Computed values

cubic KNa2Sb (Fm-3m), (001) in-plane biaxial strain of -0.8%; GLLB-SC; calculated band gap: 2.6 eV [observed: unstrained KNa2Sb (Fm-3m): band gap 1.0 eV]
rock-salt SrO (Fm-3m); HSE06; calculated band gap: 4.8 eV [observed: band gap 5.8 eV]
orthorhombic AlRuGa (Cmcm); HSE06; formation energy: -0.7 eV/atom
monoclinic SbInSe2 (Cm); PBEsol (remark: doubtful: it relaxed to a cell whose proportions differ from the given one's by over 8%); shear modulus (Hill average): 15.94 GPa; Young's modulus (Hill average): 41.46 GPa; elastic constant C11: 55.49 GPa; elastic constant C12: 23.71 GPa; elastic constant C13: 24.61 GPa; elastic constant C33: 55.33 GPa
hexagonal AlIn2As3 (P6322); PBEsol+D3(BJ); volume: 21 Å³/atom
Cd3Hg2Se5 (I-4m2); HSE06; calculated smallest direct gap: 0.711 eV
orthorhombic Ag3Cu (Pmm2); PBEsol; density of states within about 0.2 eV of the Fermi level: 0.304 states/eV per atom; mean Fermi velocity: 11.24 10⁵ m/s; shear modulus (Hill average): 34.49 GPa; Young's modulus (Hill average): 94.83 GPa; Drude plasma energy (mean over directions): 8.667 eV; resistivity times mean free path, ρλ (mean over directions): 8.125 10⁻¹⁶ Ω m²
orthorhombic GeSi9 (Imm2), fixed SnSi9 cell; HSE06; calculated smallest direct gap: 1.475 eV